## Sr2Mg2SiGe (space group P4mm)
vdW-DF-cx results
density of states N(E) averaged over approximately E_F ± 0.4 eV: 0.158 states/eV per atom